Calculated properties

| formula | case | theory | remark | bond distance R(Cu–H) [angstrom] | lower end of the Cu–Cu bond-length range [angstrom] | maximum Cu–Cu bond length [angstrom] |
|---|---|---|---|---|---|---|
| Cu(110) (clean surface) | surface Cu atom (bonded to H and 11 Cu; 1.0 Å below the adsorbate-free surface's top heavy atom) beside the adsorbed product of the step N2H4 → NHNH2* + H* (N2H4 dissociates at a bond to H), coverage 0.93 per nm² | r²SCAN+rVV10 | the product may have lower forms | 1.88 | 2.46 | 2.62 |